{"formula": "scheelite-type strontium molybdate(VI)", "case": "Al_Mo center, 1-in-4 replacement", "xc": "BEEF-vdW", "net spin magnetic moment per cell [Bohr magnetons]": 3, "highest spin moment of any atom [Bohr magnetons]": 0.574}
{"formula": "YZnPS", "case": "neutral P-on-S antisite in a sheet, 32-atom cell", "xc": "DFT-PBEsol", "remark": "doubtful: the moment doesn't fit the electron count, so bands are partly filled on this k-mesh", "net spin magnetic moment per cell [Bohr magnetons]": 0.591, "highest spin moment of any atom [Bohr magnetons]": 0.230}